Computed values

At the QSGW level, RbTlBi₂S₄ [P2/m, No. 10] shows a smallest direct gap from quasiparticle self-consistent GW of 1.82 eV. According to QSGW, NaCaAlH₆ [F4̄3m, No. 216] has a smallest direct gap from quasiparticle self-consistent GW of 5.47 eV.